First-principles data

## Ta2Mo2O11 (R-3m)
r2SCAN+rVV10 results
total magnetic moment per atom: 0.00 μB per atom